Calculated properties

SiTe₄Zn₂ (space group I-42m) / hybrid DFT (HSE06) / calculated least direct gap: 2.30 eV
BiO₄Zr (space group P-1) / DFT (r2SCAN) / mean voltage with Li down to 1.5 V: 2.32 V / capacity for Li down to 1.5 V: 294 mAh/g / change of volume with Li down to 1.5 V: 58 % / share of the capacity that fully reducing Bi could supply: 100 %
Co₇W (space group P-6m2) / DFT (r2SCAN) / magnetic moment: 1.10 μB per atom
GeTeTi (space group Immm) / r2SCAN+rVV10 / bulk modulus: 87 GPa
CdAlSbTe (space group R3m) / a photovoltaic cell's simulation (drift-diffusion, with HSE06's gap and AMSET on r2SCAN's bands) / cell efficiency under the lamp: 22.4 % / fill factor under the lamp: 75 % / short-circuit current per watt under the lamp: 456 mA/W / open-circuit voltage under the lamp: 0.66 V
BaMn₂O₁₁Ru₄ (space group P6₃mc) / hybrid DFT (HSE06) / calculated least direct gap: 0.46 eV
BCe₂Pt₂Rh₄ (space group I4/mmm) / DFT (r2SCAN) / shear modulus: 49 GPa / Young's modulus: 136 GPa
MoN₂Ti (space group P4/mmm) / DFT (r2SCAN) / volume: 9.9 Å³ per atom
H₅Na₂Ni (space group P4/mmm) / DFT (r2SCAN) / magnetic moment: 0.00 μB per atom
F₆MnNi(0001) (space group R-3) / r2SCAN+U / surface energy: 0.61 J/m²
ClF₂OP(102) (space group Pnma) / r2SCAN+rVV10 / surface energy: 0.11 J/m²
CO₂Ti₃(010) (space group Fddd) / DFT (r2SCAN) / work function: 2.50 eV